DFT results

Calculations on the bond scission of adsorbed (CH$_3$)$_3$CNH$_2$ that gives CH$_3$C(CH$_2$)(CH$_3$)NH$_2$* and H* on platinum (111) with optB88-vdW//rev-vdW-DF2 (remark: not checked against measurements) yield a Δ$_r$E for separately adsorbed species of 0.04 eV.

Calculations on the homogeneous gas reaction in which SiF$_3$CH$_2$CH$_3$ and Zn(C$_2$H$_5$)$_2$ swap ligands to yield SiF$_2$(CH$_2$CH$_3$)$_2$ and Zn(C$_2$H$_5$)F with PW6B95-D3(BJ)//ωB97X-D3(BJ) (remark: not checked against measurements) yield a ΔH$_r$(T = 298 K) of 31.5 kJ mol⁻¹.

With DD-RSH-CAM, we obtain for Ni on Hf's site in HfO2 (space group P42/nmc) (remark: less sure for a partly filled d or f shell; an unsure finite-size correction; this method missed its lab check) a (5+/6+) defect level above the top of the valence band of 1.59 eV and a (5+/6+) defect level below the bottom of the conduction band of 5.76 eV.

With LAK on r2SCAN geometries, we obtain for an In atom (bonded to 6 O; to 5 O without the defect; 2.84 Å from the defect) at an O vacancy (charge +2; the missing O was bonded to 2 In and 2 Zn; nearest metals Zn at 2.2 Å, Zn at 2.2 Å, Ga at 2.7 Å, In at 2.8 Å and In at 2.9 Å) in amorphous phase of In-Ga-Zn-O with 1:1:4 cation stoichiometry (remark: such values missed their lab check, which had only other elements; a learned potential made the glass) an indium-115 quadrupolar coupling C_Q of 279 MHz.

Calculations on a Si dangling bond (backed by two Si and one O) near the interface of Al2O3 on Si(001) (0.6 Å into the Si from interface 2, the lower (001) face of Si against Al2O3, total charge 0, reaction: Si• + HCl → Si-Cl + H) with hybrid DFT (HSE06) (remark: one path at one site in one model; the released atom ends up bonded, not free; an end point may not be fully relaxed; not checked against measurements) yield an E$_{IS}$ − E(DB⁰) − E(HCl, gas) of 0.88 eV and an energy change from the isolated neutral dangling bond and gaseous HCl to the final state of -0.27 eV.

Calculations on a free-standing La$_2$O$_3$ (0001) thin film of 4 cation layers (hexagonal, P-3m1) (2×2 slab supercell, top and bottom each binding 5 HF per 53 Å² cell, (hkl) in the 3.9 × 3.9 × 6.1 Å setting) with r2SCAN+rVV10 (remark: not checked against measurements; the film left that phase as it relaxed, and what it became depends on the search; the phase may yet survive in DFT) yield an average metal–fluorine bond distance for surface F bonded to 3 cations of 2.49 Å, an average q$_{Bader}$ of surface F bound to 3 cations of -0.81 e, an average metal–oxygen bond distance for surface O bonded to 4 cations of 2.57 Å, an average q$_{Bader}$ of surface O bound to 4 cations of -1.38 e, a mean metal–ligand bond length of surface OH species attached to 2 metal centres of 2.47 Å and a mean Bader charge of surface μ_2-OH of -0.75 e.

Calculations on the band of the bend of OH bonded to two Al and Ti (mixed with the bend of OH bonded to two Al; the 4th highest in wavenumber of 4 such; one mode per cell) at the reacting site after the step O-SiMe3* + TiCl4 → O-TiCl3* + SiMe3Cl (earlier: SiMe3(NMe2) binds at O-H and loses NMe2 as HNMe2) on hydroxylated α-Al$_2$O$_3$(0001) surface with 15.3 bridging OH groups per nm² (1.4 nm² surface cell) with r2SCAN+rVV10 (remark: not checked against measurements; the product may have lower forms) yield an out-of-plane IR intensity per cell of 0.2 km/mol.

Calculations on a C atom (in a molecule with no bond to the surface; bonded to 2 O and C) of intact adsorbed acetic acid on alpha-quartz SiO$_2$(0001) bearing 9.7 geminal silanol groups per square nanometer (adsorbate coverage of 0.70 per nm²) with r2SCAN ΔSCF on r2SCAN+rVV10 geometries (remark: not checked against measurements; less sure, as electrons probably drifted into a level that the hole pulls down) yield a C 1s binding energy minus that of C bonded to 2 O and C in gaseous AcOH of 0.34 eV and a C 1s BE shift due to final-state effects (ref. C bound to 2 O and C in AcOH vapour) of -1.07 eV.

Calculations on Pd on Zn's site in MgZnO2 (space group Pmc21) (an ordered alloy) with DFT (r2SCAN) yield a QTAIM charge of the Pd atom with the defect in the +2 charge state of 1.33 e, a QTAIM charge of the Pd atom with the defect in the +1 charge state of 1.12 e, a QTAIM charge of the Pd atom with the defect in the 0 charge state of 0.86 e and a QTAIM charge of the Pd atom with the defect in the -1 charge state of 0.39 e.

Calculations on Ru(CH3)Cp(CO)2 adsorbed on Ru(0001) precovered with 7.5 CO per nm² (1.59 nm² cell) with r2SCAN+rVV10//rev-vdW-DF2 (remark: the same calculation in rev-vdW-DF2 missed its lab check on clean surfaces; it may split as it lands) yield a change in adsorption energy relative to the clean surface (positive = weaker binding) of 0.36 eV.

Calculations on the bimolecular gas-phase insertion step SiF$_2$ + IrH(CO)$_4$ → Ir(SiHF$_2$)(CO)$_4$ with ωB97X-D3(BJ) yield a distance in the product between the formerly bonded Ir and H atoms of 3.32 Å, a MBO of the broken Ir–H bond in the product of 0.02, a length of the newly formed Ir–Si bond in the product of 2.39 Å, a MBO(Ir–Si) for the new bond in the product of 0.80, a length of the newly formed Si–H bond in the product of 1.48 Å and a MBO(Si–H) for the new bond in the product of 0.93.

With r2SCAN+rVV10 on rescaled r2SCAN geometries, we obtain for interstitial F in IrSi (space group Pnma) (another low site, F next to 1 Si, 1.07 Å from the nearest ideal Si site) (remark: not checked against measurements) an energy relative to r2SCAN's most stable site (F next to 1 Si and 1 Ir, host Si displaced off the lattice sites), without zero-point energy of 0.06 eV.